SrWON2 in P21/c by DFT-r2SCAN → average atomic basin volume of strontium from Bader analysis 15.6 Å3, average atomic basin volume of tungsten from Bader analysis 9.7 Å3, average atomic basin volume of oxygen from Bader analysis 12.4 Å3, average atomic basin volume of nitrogen from Bader analysis 13.4 Å3
KAgRe2O8 in C2/m by DFT-r2SCAN → average atomic basin volume of potassium from Bader analysis 20.7 Å3, average atomic basin volume of silver from Bader analysis 18.8 Å3, average atomic basin volume of rhenium from Bader analysis 11.6 Å3, average atomic basin volume of oxygen from Bader analysis 16.8 Å3
Ba5WN5 in C2/m by r²SCAN+rVV10 → average atomic basin volume of barium from Bader analysis 32.5 Å3, average atomic basin volume of tungsten from Bader analysis 12.1 Å3, average atomic basin volume of nitrogen from Bader analysis 19.3 Å3
Mg1 Te2 Zn1 in No. 33 by r²SCAN+rVV10 → average atomic basin volume of magnesium from Bader analysis 7.6 Å3, average atomic basin volume of zinc from Bader analysis 16.9 Å3, average atomic basin volume of tellurium from Bader analysis 49.2 Å3
Nb3SiTe6 in Pnma by r²SCAN+rVV10 → average atomic basin volume of niobium from Bader analysis 15.1 Å3, average atomic basin volume of silicon from Bader analysis 16.1 Å3, average atomic basin volume of tellurium from Bader analysis 33.4 Å3
Bi2MgCrO6 in P-1 by r²SCAN+U → average atomic basin volume of bismuth from Bader analysis 16.9 Å3, average atomic basin volume of magnesium from Bader analysis 4.5 Å3, average atomic basin volume of chromium from Bader analysis 6.7 Å3, average atomic basin volume of oxygen from Bader analysis 12.1 Å3
Cu1 Ga2 La1 Pd1 in No. 129 by DFT-r2SCAN → average atomic basin volume of lanthanum from Bader analysis 22.0 Å3, average atomic basin volume of palladium from Bader analysis 22.4 Å3, average atomic basin volume of copper from Bader analysis 16.7 Å3, average atomic basin volume of gallium from Bader analysis 17.1 Å3
In1 Zn1 Zr2 in No. 123 by DFT-r2SCAN → average atomic basin volume of zirconium from Bader analysis 17.6 Å3, average atomic basin volume of zinc from Bader analysis 20.0 Å3, average atomic basin volume of indium from Bader analysis 25.3 Å3
Ba3 Nb1 O9 Sc2 in No. 164 by DFT-r2SCAN → average atomic basin volume of barium from Bader analysis 22.0 Å3, average atomic basin volume of scandium from Bader analysis 8.2 Å3, average atomic basin volume of niobium from Bader analysis 8.8 Å3, average atomic basin volume of oxygen from Bader analysis 13.5 Å3
Ba6 In2 Ni1 in No. 14 by DFT-r2SCAN → average atomic basin volume of barium from Bader analysis 40.0 Å3, average atomic basin volume of nickel from Bader analysis 33.9 Å3, average atomic basin volume of indium from Bader analysis 68.8 Å3
Ti2Rh5Ir in Amm2 by DFT-r2SCAN → average atomic basin volume of titanium from Bader analysis 8.8 Å3, average atomic basin volume of rhodium from Bader analysis 15.5 Å3, average atomic basin volume of iridium from Bader analysis 17.5 Å3
Fe1 Ru3 V2 in No. 123 by DFT-r2SCAN → average atomic basin volume of vanadium from Bader analysis 9.1 Å3, average atomic basin volume of iron from Bader analysis 10.6 Å3, average atomic basin volume of ruthenium from Bader analysis 17.1 Å3
CaBe2Ge2-type UCo$_2$P$_2$ by DFT-r2SCAN → average atomic basin volume of uranium from Bader analysis 18.2 Å3, average atomic basin volume of cobalt from Bader analysis 10.9 Å3, average atomic basin volume of phosphorus from Bader analysis 14.8 Å3
perovskite SrTaO2N in I4/mcm by DFT-r2SCAN → average atomic basin volume of strontium from Bader analysis 15.6 Å3, average atomic basin volume of tantalum from Bader analysis 9.3 Å3, average atomic basin volume of oxygen from Bader analysis 12.5 Å3, average atomic basin volume of nitrogen from Bader analysis 14.8 Å3
Co3 Ga1 in No. 194 by DFT-r2SCAN → average atomic basin volume of cobalt from Bader analysis 11.2 Å3, average atomic basin volume of gallium from Bader analysis 11.9 Å3
RhTi2Se4 in C2/m by DFT-r2SCAN → average atomic basin volume of rhodium from Bader analysis 15.8 Å3, average atomic basin volume of titanium from Bader analysis 9.9 Å3, average atomic basin volume of selenium from Bader analysis 24.4 Å3
LaPdAgGe2 in I-4m2 by DFT-r2SCAN → average atomic basin volume of lanthanum from Bader analysis 22.2 Å3, average atomic basin volume of palladium from Bader analysis 20.3 Å3, average atomic basin volume of silver from Bader analysis 19.0 Å3, average atomic basin volume of germanium from Bader analysis 19.5 Å3
Mg1 Mn1 O3 in No. 62 by r²SCAN+U → average atomic basin volume of magnesium from Bader analysis 4.7 Å3, average atomic basin volume of manganese from Bader analysis 6.5 Å3, average atomic basin volume of oxygen from Bader analysis 11.4 Å3
Br2 Cl1 Fr3 in No. 164 by r²SCAN+rVV10 → average atomic basin volume of francium from Bader analysis 45.9 Å3, average atomic basin volume of bromine from Bader analysis 48.2 Å3, average atomic basin volume of chlorine from Bader analysis 40.0 Å3
Al1 Co1 Nb1 in No. 189 by DFT-r2SCAN → average atomic basin volume of niobium from Bader analysis 15.0 Å3, average atomic basin volume of cobalt from Bader analysis 19.4 Å3, average atomic basin volume of aluminum from Bader analysis 8.4 Å3
Br3 C6 Ce5 in No. 12 by DFT-r2SCAN → average atomic basin volume of cerium from Bader analysis 20.3 Å3, average atomic basin volume of carbon from Bader analysis 14.5 Å3, average atomic basin volume of bromine from Bader analysis 36.8 Å3
In3 Rb1 S5 in No. 10 by r²SCAN+rVV10 → average atomic basin volume of rubidium from Bader analysis 27.9 Å3, average atomic basin volume of indium from Bader analysis 16.0 Å3, average atomic basin volume of sulfur from Bader analysis 29.0 Å3
ZrSnSe4 in Pmn21 by r²SCAN+rVV10 → average atomic basin volume of zirconium from Bader analysis 13.4 Å3, average atomic basin volume of tin from Bader analysis 16.7 Å3, average atomic basin volume of selenium from Bader analysis 32.0 Å3
K3 S8 Y3 Zr1 in No. 166 by r²SCAN+rVV10 → average atomic basin volume of potassium from Bader analysis 21.1 Å3, average atomic basin volume of yttrium from Bader analysis 14.4 Å3, average atomic basin volume of zirconium from Bader analysis 12.6 Å3, average atomic basin volume of sulfur from Bader analysis 33.4 Å3